First-principles data

orthorhombic NiSiTi (No. 62), structure optimized with r2SCAN, axes chosen so that c > a > b by HSE → Fermi velocity averaged over the Fermi surface 3.27 ×10⁵ m/s
B2 PdAl (Pm-3m), r2SCAN structure by LAK → Fermi velocity averaged over the Fermi surface 11.4 ×10⁵ m/s
AuCu3-type MgPd₃, at the r2SCAN equilibrium geometry by LAK → Fermi velocity averaged over the Fermi surface 6.56 ×10⁵ m/s
Li2CuAs (P63/mmc), r2SCAN structure by r²SCAN + SOC → Fermi velocity averaged over the Fermi surface 5.70 ×10⁵ m/s
LaRhGe3 (I4mm), r2SCAN structure by r²SCAN + SOC → Fermi velocity averaged over the Fermi surface 6.46 ×10⁵ m/s
ε-hafnium dihydride (No. 139), at the r2SCAN equilibrium geometry by GGA-PBEsol → Fermi velocity averaged over the Fermi surface 5.89 ×10⁵ m/s
AgPPd₅ (No. 123), at the r2SCAN equilibrium geometry by HSE → Fermi velocity averaged over the Fermi surface 7.95 ×10⁵ m/s
Be₁₂W (No. 139), at the r2SCAN equilibrium geometry by HSE → Fermi velocity averaged over the Fermi surface 8.99 ×10⁵ m/s